Computed values

SrSbF7 (space group P-1); DFT-r2SCAN; rms atomic displacement of strontium per Cartesian direction at 298 K 0.109 Å; rms atomic displacement of antimony per Cartesian direction at 298 K 0.107 Å; rms atomic displacement of fluorine per Cartesian direction at 298 K 0.151 Å
Ba(NH3)2Br2 (space group R-3m); r2SCAN+rVV10; rms atomic displacement of barium per Cartesian direction at 298 K 0.130 Å; rms atomic displacement of nitrogen per Cartesian direction at 298 K 0.155 Å; rms atomic displacement of hydrogen per Cartesian direction at 298 K 0.229 Å; rms atomic displacement of bromine per Cartesian direction at 298 K 0.138 Å